Compound	Space group	System	Theory	Remark	Result
Zr4AuSnC2	P-6m2	Pt substituting for Au, 1 in 4	HSE06 hybrid DFT	-	density of states within about 0.4 eV of the Fermi level 0.436 states/eV per atom
Pb₄Ru₂CaSrO₁₂	No. 2	-	mBEEF	-	density of states within about 0.4 eV of the Fermi level 0.222 states/eV per atom; spin polarisation near the Fermi level 65.07 %; largest spin moment on one atom 1.611 μB
RuNbZr₃	No. 160	-	r2SCAN meta-GGA	-	density of states within about 0.4 eV of the Fermi level 0.870 states/eV per atom; energy of mixing from Zr4Ru and Nb4Ru in the R-3m structure 7.055 meV/atom
HfFeB4	Cmmm	Ga substituting for B (site 2 of 3), 1 in 16	HSE06 hybrid DFT	-	density of states within about 0.4 eV of the Fermi level 0.234 states/eV per atom
HfMn4Ga	F-43m	-	DFT-LDA	-	density of states within about 0.4 eV of the Fermi level 1.363 states/eV per atom; spin polarisation near the Fermi level 9.89 %; largest spin moment on one atom 0.206 μB
Ga₁₂FeMn	No. 38	-	HSE06 hybrid DFT	-	density of states within about 0.4 eV of the Fermi level 0.233 states/eV per atom
CoIrMn₂Ti₂Ge₂	No. 115	Au_Co, 1-in-4 replacement	r2SCAN meta-GGA	-	density of states within about 0.4 eV of the Fermi level 0.255 states/eV per atom; spin polarisation near the Fermi level 63.32 %; net spin moment of the cell 2.008 μB; largest spin moment on one atom 0.920 μB
MgLa3Al2	P-3m1	neutral Al vacancy (site 3 of 3), 48-atom cell	HSE06 hybrid DFT	-	density of states within about 0.4 eV of the Fermi level 0.617 states/eV per atom
Hf₄BaS₈	No. 166	-	optPBE-vdW	-	density of states within about 0.4 eV of the Fermi level 0.349 states/eV per atom
Cu₃MgBa₂As₄	No. 115	V_Cu[0] (4-fold site), cell size N_atoms = 30	r²SCAN+rVV10+SOC	-	density of states within about 0.4 eV of the Fermi level 0.313 states/eV per atom
InNi₄Ca₂Si₃	No. 115	-	DFT (PBEsol)	-	density of states within about 0.4 eV of the Fermi level 0.593 states/eV per atom
ZrI₂Cl	No. 40	Ta_Zr, 1-in-8 replacement	r²SCAN+SOC	doubtful	density of states within about 0.4 eV of the Fermi level 0.442 states/eV per atom
CeFe2P2	I4/mmm	-	DFT (PBEsol)	-	density of states within about 0.4 eV of the Fermi level 1.436 states/eV per atom
CuNi₃Ti₂	No. 164	Ni_Ti[0], cell size N_atoms = 36	HSE06 hybrid DFT	doubtful: a reported test of magnetic order or of stability may not show what is said of it	density of states within about 0.4 eV of the Fermi level 0.530 states/eV per atom
TiCo	Cmcm	-	mBEEF	-	density of states within about 0.4 eV of the Fermi level 0.622 states/eV per atom
Pt₃CoSe₈	No. 166	Pd_Pt, x_Pd = 8.33%	r²SCAN+rVV10	-	density of states within about 0.4 eV of the Fermi level 0.349 states/eV per atom
W₅Si₃	No. 15	In_W (6-fold site), 1-in-20 replacement	HSE06 hybrid DFT	-	density of states within about 0.4 eV of the Fermi level 0.442 states/eV per atom
HfNb5C4	P-1	neutral Hf interstitial, 30-atom cell	r²SCAN+SOC	-	density of states within about 0.4 eV of the Fermi level 0.382 states/eV per atom
Y₆Te₃Se₂	No. 12	-	r²SCAN+SOC	-	density of states within about 0.4 eV of the Fermi level 0.571 states/eV per atom
Y₅S₇	No. 12	Br_S (site 2 of 4), 1-in-21 replacement	AM05	-	density of states within about 0.4 eV of the Fermi level 0.248 states/eV per atom
Ca2La2Ir	P2/m	Ag substituting for Ir, 1 in 6	optB88-vdW	-	density of states within about 0.4 eV of the Fermi level 1.033 states/eV per atom
InSr₂	No. 139	V_Sr[0], cell size N_atoms = 27	DFT (PBEsol)	-	density of states within about 0.4 eV of the Fermi level 0.776 states/eV per atom
Al₆CuNi₄Pt	No. 99	Pt_Al[0] (next to 6 Al, 2 Cu and 6 Ni), cell size N_atoms = 24	vdW-DF2	-	density of states within about 0.4 eV of the Fermi level 0.399 states/eV per atom
LaZnAl2Si	I4mm	neutral La-on-Al antisite, 25-atom cell	r2SCAN meta-GGA	-	density of states within about 0.4 eV of the Fermi level 0.441 states/eV per atom